Simulation summary

| Compound | Symmetry | Method | Net moment [μB per atom] |
|---|---|---|---|
| Mn3Pb2O9 | Cc | r2SCAN meta-GGA | 0.5 |